Computed values

Q: What does DFT-PBE give for TiSiCO6 (space group P2) (remark: doubtful: the cell and its end members may not have kept one structure)?
A: The ΔH_mix relative to TiSi2O6 (C222) and TiC2O6 (C222) is 2.891 meV per atom.